{"compound": "ordered Sn0.5Ge0.5N", "space_group": "I-42d", "method": "AM05", "volume [Å³ per atom]": 14.5}
{"compound": "B3PAsSb", "space_group": "P3m1", "method": "PBE", "formation energy [eV per atom]": 0.10}
{"compound": "Na3MnCPO7", "space_group": "P2_1/m", "system": "uniaxial strain ∥ [001]: -1%", "method": "PBEsol", "longest distance from P to its first shell of neighbours [Å]": 1.562, "mean transverse strain [%]": 0.393}
{"compound": "ordered W0.5Mo0.5Se2", "space_group": "P-3m1", "system": "-1.5% (0001) biaxial strain", "method": "GFN1-xTB (tight binding)", "remark": "doubtful: it relaxed to a cell whose proportions differ from the given one's by over 8%", "energy relative to the unstrained cell [meV/atom]": 4.877, "mean in-plane stress, positive in tension [GPa]": -2.780}
{"compound": "Li2FeTe2", "space_group": "P-4m2", "system": "-0.5% (001) biaxial strain", "method": "PBE", "remark": "not the ground state", "theoretical band gap [eV]": 0.00}
{"compound": "TiN", "system": "+1% (001) biaxial strain", "method": "MEAM (force field)", "lowest optical phonon at the zone centre (negative if imaginary) [cm⁻¹]": 446.5}
{"compound": "HgZnSSe", "space_group": "P3m1", "method": "r2SCAN", "volume [Å³ per atom]": 24.3}
{"compound": "Ru3Te5Se", "space_group": "Cm", "method": "PET-OMat-S (machine-learned potential)", "bulk modulus [GPa]": 91}
{"compound": "ZrCrN2", "space_group": "P-6", "system": "in the ZrWN2 lattice", "method": "PBEsol", "mean distance to the nearest neighbour [Å]": 2.096, "mean distance from the Cr site to its 6 nearest neighbours [Å]": 2.115}
{"compound": "alpha-Zr", "space_group": "P6_3/mmc", "measured": "bulk modulus = 89.8 GPa", "method": "CHGNet 0.3.0 (machine-learned potential)", "bulk modulus [GPa]": 94}
{"compound": "ordered Si2.5Sn0.5C2", "space_group": "R3m", "system": "under an applied pressure of 4.5 GPa", "method": "GFN1-xTB (tight binding)", "volume [Å³ per atom]": 12.8}
{"compound": "gamma-CuBr", "space_group": "F-43m", "method": "SevenNet-0 (machine-learned potential)", "energy relative to the Pa-3 structure [meV/atom]": -46.65}